{"compound": "gas-phase oxidative addition Mo(EtCp)2 + CH4 → MoH(EtCp)2(CH3)", "method": "ωB97X-D3(BJ)", "C···H distance for the cleaved bond in the product [Å]": 2.39, "C-H Mayer BO (cleaved bond, product)": 0.00, "Mo–C internuclear separation for the product's new bond [Å]": 2.23, "Mayer bond order of the new Mo-C bond in the product": 0.97, "Mo–H internuclear separation for the product's new bond [Å]": 1.66, "Mayer bond order of the new Mo-H bond in the product": 0.82}
{"compound": "gas-phase abstraction Ru(cod)(CO)3 + OH → Ru(cyclo[CH2CH2CHCHCH2CHCHCH])(CO)3 + H2O", "system": "cod: 1,5-cyclooctadiene", "method": "ωB97X-D3(BJ)", "reacting C-H bond length in reactant 1 [Å]": 1.10, "Mayer bond order (MBO) of the reactive C–H bond in the first reactant": 0.94, "q(Ru) (Hirshfeld, reactant 1) [e]": 0.27, "q(C) at the reaction center of reactant 1 (Hirshfeld) [e]": -0.07}
{"compound": "the transition state of the gas-phase abstraction Ni(tmeda)Cl2 + F → Ni(CH3N(CH3)CH2CHN(CH3)CH3)Cl2 + HF", "system": "doublet path; tmeda: tetramethylethylenediamine", "method": "ωB97X-D3(BJ)", "remark": "spin-contaminated", "d(C–H) of the breaking bond [Å]": 1.17, "C–H Mayer BO (bond being broken)": 0.69, "r_F–H (forming bond) [Å]": 1.59, "MBO(F···H) for the bond being formed": 0.14}
{"compound": "transition state of the gas-phase abstraction Hf(N(CH3)2)3Cp + CH3 → Hf(CH3NCH2)(N(CH3)2)2Cp + CH4", "system": "reaction path with 2S+1 = 2", "method": "ωB97X-D3(BJ)", "d(C–H) of the breaking bond [Å]": 1.25, "C–H Mayer BO (bond being broken)": 0.64, "r_C–H (forming bond) [Å]": 1.51, "MBO(C···H) for the bond being formed": 0.39}